Computed values

We ran r²SCAN on trigonal Zn4B2S6O25 (P-3, #147) and found that its occupation n_3d per Zn atom is 10, its VBM-referenced center of mass of the occupied Zn 3d partial DOS is -3.96 eV, its occupation n_2p per B atom is 1.2, its VBM-referenced center of mass of the occupied B 2p partial DOS is -7.26 eV, its occupation n_3p per S atom is 1.2 and its VBM-referenced center of mass of the occupied S 3p partial DOS is -6.56 eV. We ran r²SCAN on hexagonal Y6PtSn2 (P-62m, #189) and found that its bulk elastic modulus is 66 GPa. When CaGa2Te4 (I-4) is calculated with r2SCAN+rVV10, the bulk/shear modulus ratio is 2.16, the speed of sound (longitudinal) is 2.78 km/s, the transverse sound velocity is 1.49 km/s, the average acoustic velocity is 1.66 km/s, the characteristic Debye temperature Θ is 155 K and the glass limit of κ_lat is 0.31 W/(m·K). When rhombohedral RbUO2(NO3)3 (R-3c, #167) is calculated with HSE06, the calculated E_g (direct) is 4.93 eV, the calculated fundamental gap including spin–orbit effects is 4.64 eV and the calculated lowest direct energy gap with spin–orbit effects is 4.64 eV. When hexagonal TiNbIn (P63/mmc, #194) is calculated with r²SCAN, the imaginary part of the dielectric constant due to interband transitions at 0.5 eV is 60, the imaginary part of the dielectric constant due to interband transitions at 0.75 eV is 33, the imaginary part of the dielectric constant due to interband transitions at 1 eV is 37, the imaginary part of the dielectric constant due to interband transitions at 1.25 eV is 29, the imaginary part of the dielectric constant due to interband transitions at 1.5 eV is 26 and the imaginary part of the dielectric constant due to interband transitions at 2 eV is 25. We ran r2SCAN+rVV10 on orthorhombic Cs2PtP2 (Cmcm, #63) and found that its mean Cs Bader volume is 37.3 Å^3, its mean Pt Bader volume is 23.7 Å^3 and its mean P Bader volume is 28.8 Å^3. We ran r²SCAN on tetragonal La4Al (I4/m, #87) and found that its imaginary part of the dielectric constant due to interband transitions at 3 eV is 9.1 and its imaginary part of the dielectric constant due to interband transitions at 5 eV is 4.5. When TlIn2Br4 (C2/m) is calculated with r2SCAN+rVV10, the average partial charge on thallium by Bader partitioning is 0.69 e, the average partial charge on indium by Bader partitioning is 0.93 e and the average partial charge on bromine by Bader partitioning is -0.64 e. When hexagonal Ti4CuZnC2 (P-6m2, #187) is calculated with r²SCAN, the formation enthalpy is -0.5 eV per atom. When SbAs2P (P4mm) is calculated with r²SCAN, the real permittivity ε′ at 633 nm is -16 and the dielectric loss factor ε″ at 633 nm wavelength is 28. When monoclinic HfZrTiNi3PdAs4 (Pm, #6) is calculated with r²SCAN, the occupation n_5d per Hf atom is 3.2, the occupied Hf 5d band center relative to the Fermi level is -3.41 eV, the occupation n_4d per Zr atom is 3.2, the occupied Zr 4d band center relative to the Fermi level is -3.05 eV, the occupation n_3d per Ti atom is 2.9 and the occupied Ti 3d band center relative to the Fermi level is -2.27 eV. When orthorhombic Pd14CuIn (Amm2, #38) is calculated with r²SCAN, the Pd–Cu nearest-neighbor distance is 2.74 angstrom, the nearest-neighbour spacing d(Pd–Pd) is 2.74 angstrom and the Pd–In nearest-neighbor distance is 2.75 angstrom. When hexagonal BaAuSi (P-6m2, #187) is calculated with r²SCAN, the wavelength at the reflectance minimum is 400 nm and the minimum reflectance of the dip is 15 %. When triclinic C8H14S4 (P-1, #2) is calculated with r2SCAN+rVV10, the mean C Bader volume is 8.5 Å^3, the mean H Bader volume is 6.3 Å^3 and the mean S Bader volume is 24.3 Å^3. We ran r²SCAN on YAlO3 (Pnma) and found that its V_zz at the Y nucleus is -6.84 ×10²¹ V/m², its EFG asymmetry parameter η at the Y site is 0.32, its V_zz at the Al nucleus is 0.35 ×10²¹ V/m², its EFG asymmetry parameter η at the Al site is 0.53, its Al quadrupolar coupling magnitude is 1.24 MHz and its highest Al NQR frequency is 0.355 MHz. We ran HSE06 on CoMnBr4 (C2/m) and found that its maximum absolute local magnetic moment on Mn (atomic-sphere integration) is 4.55 Bohr magnetons and its maximum absolute local magnetic moment on Co (atomic-sphere integration) is 2.69 Bohr magnetons. We ran r²SCAN on cubic CsCd13 (Fm-3c, #226) and found that its elastic tensor component C11 is 95.8 GPa, its elastic tensor component C12 is 23.9 GPa and its elastic tensor component C44 is 27.1 GPa. When CuZn2IrO6 (P21/c) is calculated with r²SCAN, the hole effective mass at 18° from the normal to the ab plane is 1.9 mₑ, the b-axis hole effective mass is 2.9 mₑ and the hole eff. mass (18° from a) is 5.2 mₑ. When orthorhombic MnNiAs2 (Pmn21, #31) is calculated with r²SCAN, the Ni quadrupolar coupling magnitude is 6.10 MHz and the highest Ni NQR frequency is 3.07 MHz. We ran r2SCAN+U on monoclinic Ca2NiRuO6 (C2/m, #12) and found that its average partial charge on calcium by Bader partitioning is 1.62 e, its average partial charge on nickel by Bader partitioning is 1.40 e, its average partial charge on ruthenium by Bader partitioning is 2.22 e and its average partial charge on oxygen by Bader partitioning is -1.14 e. When Na2NiCoF6 (P21/c) is calculated with r2SCAN+U, the magnetisation μ_0M is 0.10 T. When RbI2Br (Pnma) is calculated with r2SCAN+rVV10, the ΔE_hull is 0.0 meV/atom, the atomization energy per atom is 2.31 eV per atom, the theoretical density is 4.45 g/cm³ and the formation energy per atom including spin-orbit coupling is -1.003 eV per atom. We ran r2SCAN+rVV10 on monoclinic CuScTe2 (P2/m, #10) and found that its occupation n_5p per Te atom is 4.7 and its occupied Te 5p band center relative to the Fermi level is -3.42 eV. We ran r²SCAN on the 193Ir Mössbauer spectrum of tetragonal Ir2InAl (P4/mmm, #123) and found that its isomeric shift of iridium referred to Ir metal is -0.85 mm/s.